Calculated properties

Compound & Case & Theory & Remark & Ea,des of the gaseous product at 250 °C (Arrhenius) [eV] & log10 k in s⁻¹ for the product desorption step at 250 °C \\
\hline
SiOCH, modeled as methylated amorphous SiO2 with 2.8 Si-CH3 and 1.4 OH per nm² & reaction O-H* + Hf(MeCp)2Me2 → O-Hf(MeCp)2Me* + CH4 (Hf(MeCp)2Me2 = dimethylbis(methylcyclopentadienyl)hafnium), lateral cell area 1.45 nm², under 10 Pa of gas & transition-state theory on HSE06-D3(BJ)//r2SCAN+rVV10 & not checked against measurements; one patch of a glass that a learned potential made; the slab may have a lower form & 0.06 & 12.3 \\